{"formula": "InGaZnO4", "sg": "P2/m", "case": "Ga antisite on the Zn site paired with In-site Sn (Ga_Zn–Sn_In), ordered alloy", "xc": "DFT-HSE06", "binding energy (positive if they attract) (Fermi level at the valence band's top) [eV]": -0.33, "binding energy (positive if they attract) (Fermi level at mid-gap) [eV]": -0.33, "binding energy (positive if they attract) (Fermi level at the conduction band's bottom) [eV]": -0.33, "binding energy (positive if they attract) (between neutral defects) [eV]": -0.33}
{"formula": "LiClO4·3H2O", "sg": "P6_3mc", "case": "(10-10) slab, terminated by half a plane of Li, with 2 H beneath", "xc": "r²SCAN+rVV10", "outer atoms move out from slab middle (Li) [Å]": -1.43}
{"formula": "2H-BaNiO3", "sg": "P6_3/mmc", "case": "Ba-site K (K_Ba), in the growth regime where the defect forms most readily", "xc": "r²SCAN with HSE06 band edges", "remark": "further charges may be stable", "formation energy with Fermi level at valence band top (charge +1) [eV]": 1.68, "formation energy with Fermi level at valence band top (charge -1) [eV]": 2.48}
{"formula": "BaSi7N10", "sg": "Pc", "case": "Si antisite on the N site (Si_N), at (0.22, 0.16, 0.34), Wyckoff 2a", "xc": "r²SCAN with HSE06 band edges", "remark": "further charges may be stable", "zero phonon line (hole capture at charge -1) [eV]": 3.14, "relaxation energy (hole capture at charge -1) [eV]": 0.62, "mean phonon energy (hole capture at charge -1) [meV]": 79, "lower bound on the Huang Rhys factor (hole capture at charge -1)": 7.8, "classical barrier to nonradiative capture (hole capture at charge -1) [eV]": 2.58, "emission peak if radiative (hole capture at charge -1) [eV]": 2.53}
{"formula": "ZnBr2", "sg": "I4_1/acd", "case": "missing Zn atom (V_Zn)", "xc": "r²SCAN+rVV10 with HSE06 band edges", "transition level above valence band (+1/0) [eV]": 0.83, "transition level below conduction band (+1/0) [eV]": 3.68, "transition level above valence band (0/-1) [eV]": 1.45, "transition level below conduction band (0/-1) [eV]": 3.07, "transition level above valence band (-1/-2) [eV]": 1.86, "transition level below conduction band (-1/-2) [eV]": 2.65}
{"formula": "La3CuSnSe7", "sg": "P6_3", "case": "(10-10) slab, terminated by half a plane of Cu, with Se beneath, from the bulk band edges", "xc": "r²SCAN+rVV10", "ionization energy [eV]": 5.40}
{"formula": "α-Al2O3", "case": "O-site C paired with O-site C (C_O–C_O)", "xc": "DFT-HSE06", "remark": "a level of C_O–C_O may be missing", "transition level above valence band (-1/-2) [eV]": 5.30, "transition level below conduction band (-1/-2) [eV]": 2.81}
{"formula": "HfO2", "sg": "Pca21", "case": "La on Hf's site next to La on Hf's site", "xc": "DFT-HSE06", "net spin moment (charge 0) [μB]": 0, "net spin moment (charge -2) [μB]": 0}
{"formula": "BiNbO4", "sg": "P-1", "case": "O interstitial (O_i)", "xc": "DFT-HSE06", "remark": "further charges may be stable", "transition level above valence band (0/-2) [eV]": 1.38, "transition level below conduction band (0/-2) [eV]": 2.47}
{"formula": "La2(HPO3)3·H2O", "sg": "C2/c", "case": "(100) slab, HO-terminated, with H beneath, from the bulk band edges", "xc": "DFT-HSE06", "electron affinity [eV]": 1.35}
{"formula": "BiSb3Te6", "sg": "Cm", "case": "interstitial Te, in the growth that favours it most", "xc": "r²SCAN+rVV10 with HSE06 band edges", "remark": "further charges may be stable", "formation energy with Fermi level at valence band top (charge +4) [eV]": 1.95, "formation energy with Fermi level at valence band top (charge +3) [eV]": 2.27, "formation energy with Fermi level at valence band top (charge +2) [eV]": 2.12, "formation energy with Fermi level at valence band top (charge +1) [eV]": 2.34, "formation energy with Fermi level at valence band top (charge 0) [eV]": 2.53, "formation energy with Fermi level at valence band top (charge -2) [eV]": 4.00}
{"formula": "quadruple perovskite YCu3Mn4O12", "xc": "DFT-r2SCAN", "site moments (Cu) [μB]": -0.61, "site moments (Mn) [μB]": 2.71, "site moments (O) [μB]": -0.05}
{"formula": "LaZnGa", "sg": "P63/mmc", "case": "(0001) surface, ending in half a plane of La over ZnGa", "xc": "DFT-r2SCAN", "tensile surface stress averaged over directions [N/m]": 0.4}
{"formula": "Sr2RhTaO6", "sg": "I4/m", "case": "Sr on Rh's site, in the growth that favours it most", "xc": "r²SCAN with HSE06 band edges", "remark": "further charges may be stable", "formation energy with Fermi level at valence band top (charge -1) [eV]": 3.00}
{"formula": "Bi2(SO4)3", "sg": "R-3", "xc": "DFT-r2SCAN", "energy above hull [meV/atom]": 25, "cohesive energy [eV/atom]": 4.24, "density [g/cm³]": 4.07, "formation energy with spin-orbit coupling [eV/atom]": -1.374, "measured": "Bi2(SO4)3 (phase not stated): density = 5.08 g/cm³, formation enthalpy = -2544.3 kJ/mol (298 K)"}
{"formula": "TaSe3", "sg": "P2_1/m", "case": "(100) slab, terminated by half a plane of Se, with half a plane of Se and Ta beneath", "xc": "r²SCAN+rVV10", "surface energy [J/m²]": 0.32}